Compound  Symmetry  System  measured  Functional  Result
K2TaNbO6  Fm-3m  -0.8% biaxial strain in the (001) plane  unstrained KTa0.5Nb0.5O3 (alloy): band gap 3.6 eV  PBE  calculated bandgap energy 1.8 eV
BAlN2  No. 156  -  -  HSE06  calculated minimum direct band gap 6.505 eV